Simulation summary

Al(CH3CH(CH2)CH3)2I adsorbed on Al/Cu-terminated θ-CuAl2(101) by rev-vdW-DF2 (remark: some starts fell apart, so it may be short-lived) -> change in zero-point vibrational energy (ZPVE) upon adsorption 0 eV, sum of net atomic Bader charges over the adsorbate -0.15 e, ΔWF on adsorption, 1.88 nm² per adsorbate -0.13 eV, highest harmonic wavenumber of the adsorbate 2998 1/cm
H<sub>2</sub>O on Rh(100) by rev-vdW-DF2 -> change in zero-point vibrational energy (ZPVE) upon adsorption 0.07 eV, sum of net atomic Bader charges over the adsorbate 0.06 e, ΔWF on adsorption, 1.16 nm² per adsorbate -0.40 eV, highest harmonic wavenumber of the adsorbate 3635 1/cm